Compound & Symmetry & Functional & Average energy of a set of vacancies [eV] \\
\hline
HfNb$_3$Mn$_4$Fe$_2$Si$_2$ & Cm, No. 8 & DFT (r2SCAN) & 2.76 \\
Zr3Ni6Al2 & R-3m & DFT (r2SCAN) & 1.18 \\
ZrGeSb & P4/nmm, No. 129 & DFT (r2SCAN) & 2.33 \\
CaNiAl$_2$ & Cmcm, No. 63 & r2SCAN+rVV10 & 1.89 \\
Er$_3$Cu$_3$AlSi$_2$ & Cmc2$_1$, No. 36 & DFT (r2SCAN) & 2.09 \\
Er$_2$TiTa$_2$Si$_4$ & Pnma, No. 62 & DFT (r2SCAN) & 2.67 \\
Zr$_2$VAl$_3$ & R$\bar{3}$m, No. 166 & DFT (PBEsol) & 2.44 \\
ScMnCo & P4$_1$22, No. 91 & DFT (r2SCAN) & 2.23 \\
Nb4Fe5Ni2Si & C2/m & DFT (r2SCAN) & 2.12 \\
V$_4$Re & I4/m, No. 87 & DFT (r2SCAN) & 3.43 \\
Ho$_5$Sc$_3$Ir$_2$Al$_2$ & F$\bar{4}$3m, No. 216 & DFT (r2SCAN) & 1.94 \\
Ho$_2$ScRu$_2$Si$_3$ & Amm2, No. 38 & DFT (r2SCAN) & 2.39 \\
Ca$_2$La$_3$Ge$_3$ & P6$_3$/mcm, No. 193 & DFT (r2SCAN) & 1.89 \\
NbCoAl & Cmcm & DFT (r2SCAN) & 2.62 \\
Sc$_2$Hf$_2$ZrSi$_3$ & P4/mbm, No. 127 & DFT (r2SCAN) & 1.98 \\
Ni$_7$Si & P4$_3$32, No. 212 & DFT (r2SCAN) & 1.18 \\